Computed values

RPBE predicts that diffusion of Si atoms along the Σ5 (310) symmetric tilt grain boundary ([001] tilt axis) in bcc W (remark: the same calculation in r2SCAN missed its lab check) has a migration energy of the Si interstitial or interstitialcy along [001] of 2.33 eV and a migration energy of the Si interstitial or interstitialcy along [1-30] of 2.33 eV.